Simulation summary

DFT (PBEsol) run on argyrodite ClLi₆O₅P finished: onset of strong absorption (10 per μm) = 6.521 eV, reflectance at 589 nm = 7.171 %, refractive index at 589 nm = 1.731, extinction coefficient at 589 nm = 0.000, refractive index at 193 nm = 2.173, extinction coefficient at 193 nm = 0.135
DD-r2SCANH run on AlGa₄N₈ScY₂ (space group Amm2, No. 38), -2% uniaxial strain parallel to [001] finished: onset of strong absorption (10 per μm) = 4.297 eV, reflectance at 589 nm = 17.10 %, refractive index at 589 nm = 2.410, extinction coefficient at 589 nm = 0.000, refractive index at 193 nm = 2.922, extinction coefficient at 193 nm = 1.547